A15 BeMo₃ by r2SCAN+rVV10 → density 8.85 g/cm³, cohesive energy 5.46 eV/atom, states at Fermi level 0.755 per eV per atom [measured: density = 8.425 g/cm³ (X-ray density)]
Tc₃Ti₄Zr in P4/mmm, no. 123 by DFT (r2SCAN) (remark: the magnetic order is undecided) → net moment 0.3 μB per atom
NiYbN in P4₂/mmc, no. 131 by DFT (r2SCAN) → volume 14 Å³ per atom
TiSnO4 in C2/m by hybrid DFT (HSE06) → calculated least direct gap 4.87 eV